Simulation summary

* orthorhombic VPd5 in Cmmm, (100) surface plane, 3.8 Å film: DFT-PBEsol magnetic moment per atom 0.09 μ_B/atom
* tetragonal Fe2Pt2Ni3 in I4/mmm: BEEF-vdW magnetic moment per atom 1.13 μ_B/atom